Computed values

We ran ωB97M-V//ωB97X-D3(BJ) on the gas-phase dissociative electron attachment e⁻ + GaMe2(iPr) → GaMe(iPr) + CH3⁻ (remark: not checked against measurements) and found that its 0 K thermochemical threshold energy is 3.16 eV.

When the reaction SeCl(NH2)(g) + e⁻ → Se(NH2)⁺(g) + Cl(g) + 2e⁻ is calculated with r2SCAN-D4//ωB97X-D3(BJ) (remark: not checked against measurements), the 0 K thermochemical threshold energy is 11.21 eV.

We ran B2GP-PLYP-D3(BJ)//ωB97X-D3(BJ) on the gas-phase ion-pair formation e⁻ + GaCl(NEtMe) → Ga(NEtMe)⁺ + Cl⁻ + e⁻ (remark: not checked against measurements) and found that its 0 K thermochemical threshold energy is 6.31 eV.

When gas-phase dissociative attachment (e + Sn(CF3) → CF3 + Sn⁻) is calculated with r2SCAN-D4//ωB97X-D3(BJ) (remark: not checked against measurements), the 0 K thermochemical threshold energy is 0.80 eV.